DFT results

## trigonal Na2PtC6N6 (P-31m)
HSE06 hybrid DFT results
conduction-band effective mass: 3.42 mₑ

## orthorhombic BeCdZnSe3 (Imm2), -1.2% axial strain in the [010] direction
DFT (PBEsol) results
ΔE vs. the undeformed cell: 0.819 meV/atom
σ (uniaxial, tension positive): -0.928 GPa

## NiPtCuAl5 (P4mm)
DFT (PBEsol) results
reflectivity at 589 nm: 72.92 %
real part of the complex refractive index at 589 nm: 2.447
optical extinction coefficient at a wavelength of 589 nm: 4.926
real part of the complex refractive index at 193 nm: 1.099
optical extinction coefficient at a wavelength of 193 nm: 1.953

## joséite-B (Bi4Te2S)
rVV10 results
wavenumber of the lowest-lying optical phonon at the Brillouin zone centre (negative if imaginary): 24.46 cm-1